Computed values

At the ωB97M-V/SMD//B3LYP-D4 level, the reaction in which HF cleaves the Ti–N bond of Ti(OH)3-NH2, a model fragment of an oxidised titanium nitride surface, in an aqueous medium (3 additional explicit water molecules, 1 M etchant, pathway in which the metal first binds the incoming group) (remark: this method missed its lab check; includes the metal's uptake of water; the metal may hold too few waters) shows an electronic energy of the pre-reaction complex with respect to the separated reactants of -91.6 kJ/mol, an electronic energy of TS1 (Ti–F bond formation) relative to the isolated reactants of -69.0 kJ/mol and an electronic energy of TS2 (Ti-N bond cleavage) relative to the separated reactants of -79.5 kJ/mol.
At the ωB97M-V/SMD//B3LYP-D4 level, Si(OH)F2-CH2SiH3 Si-C bond oxidation by aqueous H2O2 with F⁻, cluster model of SiC or SiCO (1 mol dm⁻³ preassociated etchant, 3 further water molecules treated explicitly, oxidation in more than one elementary step) (remark: this method missed its lab check) shows an electronic energy of the pre-reaction complex with respect to the separated reactants of -42.0 kJ/mol, an electronic energy of TS1 (Si–F bond formation) relative to the isolated reactants of -37.3 kJ/mol, a relative electronic energy of the first intermediate (adduct, separated reactants = 0) of -68.1 kJ/mol, an electronic energy of the second transition state relative to the separated reactants (Si-O forms and 3 H transfers) of 18.1 kJ/mol, an electronic energy ΔE of intermediate 2 (adduct) referenced to the free reactants of -35.4 kJ/mol and an electronic energy of the post-reactive complex measured from the reactants at infinite separation of -393.3 kJ/mol.